First-principles data

Formula; Space group; Case; Method; Remark; Result; lab value
triclinic O11Ti8; P1; -; r²SCAN+U; -; energy relative to the most stable decomposition products 48 meV atom⁻¹; -
tetragonal Cl2Cs2F4Pt; I4/mmm; -; HSE06; -; calculated Eg^dir 3.46 eV; -
PuNbC2; I41/amd; -; r2SCAN; -; ΔHf -0.37 eV atom⁻¹; -
CuNiO2; P3121; -; r2SCAN; the magnetic order is undecided; net magnetization 0.00 μ_B/atom; -
tetragonal ordered Li3Sb0.5As0.5; I41/amd; -; r²SCANh; -; average volume per atom 15.9 Å³/atom; -
Mn2FeF6; C2/m; -; r²SCAN+U; -; ΔHf -2.77 eV atom⁻¹; -
rhombohedral KPd3S2Tl; R-3m; -; r2SCAN; -; ΔHf -0.58 eV atom⁻¹; -
monoclinic CuKMn2O6; C2/m; -; r²SCAN+U; -; net magnetization 0.00 μ_B/atom; -
cubic GaO6Pb2Sb; Fm-3m; -; HSE06; -; calculated band gap 2.39 eV; -
monoclinic IrO6Rh2; P21/c; -; r2SCAN; the magnetic order is undecided; "max. atomic moment 0.20 μB; saturation magnetization 0.09 T; magnitude of the spin polarisation P at the Fermi energy 14 %; energy of the lowest non-ferromagnetic order relative to the ferromagnetic state 3 meV per magnetic atom"; -
rhombohedral CoLa2O6Zn; R-3; -; r2SCAN; -; "max. atomic moment 0.88 μB; saturation magnetization 0.00 T"; -
Rb2NiFeCl6; P4/mmm; -; r²SCAN+U+rVV10; -; ΔHf -1.60 eV atom⁻¹; -
monoclinic CuLiO4Sb; P2/c; -; r²SCAN+D4; -; net magnetization 0.00 μ_B/atom; -
cubic Cs2I6PbSn; Fm-3m; -; r2SCAN; -; "ρ 4.53 g cm⁻³; energy relative to the most stable decomposition products 29 meV atom⁻¹; cohesion energy 2.61 eV atom⁻¹"; -
BaAg2GeS4; I-42m; -; HSE06; -; calculated Eg^dir 2.17 eV; -
vacancy-ordered double perovskite Cs2PtBr6; Fm-3m; gap: HSE06; the Bethe-Salpeter equation (on r²SCAN's bands, from HSE06's gap); -; optical gap (first bright exciton, based on the HSE06 fundamental gap) 2.11 eV; -
Cr2SiO6; P42/mnm; -; r²SCAN+U; -; "max. atomic moment 1.90 μB; saturation magnetization 0.58 T; magnitude of the spin polarisation P at the Fermi energy 100 %; energy of the lowest non-ferromagnetic order relative to the ferromagnetic state 18 meV per magnetic atom"; -
orthorhombic PRe2; Pnma; -; PBE; -; "ρ 16.11 g cm⁻³; energy relative to the most stable decomposition products -68 meV atom⁻¹; cohesion energy 6.69 eV atom⁻¹; electronic DOS g(EF) 0.46 per eV per atom"; density = 16.4 g/cm³ (X-ray)
monoclinic Ag5Li7Se6; C2; -; r2SCAN; -; ΔHf -0.87 eV atom⁻¹; -
tetragonal As2BaSi; I-42d; -; r²SCAN+rVV10; -; ΔHf -0.80 eV atom⁻¹; -
Th2AuAl3; P6/mmm; -; r2SCAN; -; net magnetization 0.00 μ_B/atom; -
KNaPo2; P63/mmc; -; r²SCAN+rVV10; -; net magnetization 0.00 μ_B/atom; -
orthorhombic palladium diselenide; -; -; r²SCAN+rVV10; -; exfoliation energy E_exf (dispersion term omitted) 9.4 meV Å⁻²; -
tetragonal CeIr4LaP4; P4mm; -; r2SCAN; -; net magnetization 0.00 μ_B/atom; -